First-principles data

We ran r2SCAN meta-GGA on CaSnP2 in P3m1 and found that its density is 3.51 g/cm³, its energy above competing phases is 260 meV/atom, its cohesive energy is 3.50 eV/atom and its states at Fermi level is 0.04 per eV per atom.
When rhombohedral BaTiO3 is calculated with r2SCAN+rVV10, the density is 6.03 g/cm³, the energy above competing phases is -49 meV/atom and the cohesive energy is 6.63 eV/atom. In the lab, BaTiO3 (P4mm) shows a density of 6 g/cm³ (300 K).
When Na7Ca5O4 in R-3m is calculated with r2SCAN meta-GGA, the density is 1.84 g/cm³, the energy above competing phases is 72 meV/atom, the cohesive energy is 3.37 eV/atom and the states at Fermi level is 0.31 per eV per atom.
We ran r2SCAN+rVV10 on InTe in F-43m and found that its density is 4.82 g/cm³, its energy above competing phases is 340 meV/atom, its cohesive energy is 2.67 eV/atom and its states at Fermi level is 0.91 per eV per atom. In experiments on InTe (tetragonal, I4/mcm), the density is 6.29 g/cm³.